α-gallium, substitutional Mg, on 1 of 32 sublattice sites; MACE-MPA-0 (machine-learned potential); substitution energy: -0.04 eV
β-gallium nitride, Eu substitutional on Ga, on 1 of 16 sublattice sites; MACE-MPA-0 (machine-learned potential); substitution energy: 0.68 eV
ThCr2Si2-type YIr₂Si₂, Ge substitutional on Si, on 1 of 10 sublattice sites; r2SCAN; substitution energy: 0.83 eV
K₃BaSe₂Cl [P4/mmm], I substitutional on Cl, on 1 of 4 sublattice sites; PBEsol+D3 (remark: doubtful: it includes the strain energy of another functional's geometry); substitution energy: 0.97 eV
Cd₃HgTe₄ [R3m], P substitutional on Te (site 1 of 4), on 1 of 16 sublattice sites; PBE; substitution energy: 1.47 eV
TiTaAl6 [P4/mmm], Sn substituting for Al (next to 8 Al and 4 Ta), 1 in 24; SevenNet-0 (machine-learned potential); substitution energy: 1.10 eV
GaAlO₃ [R32], Ge substitutional on Al, on 1 of 8 sublattice sites; r2SCAN; substitution energy: 6.68 eV
Pt2PdNiSi4 [Pm], Cu substituting for Ni, 1 in 4; PBEsol (remark: doubtful: it includes the strain energy of another functional's geometry); substitution energy: 1.21 eV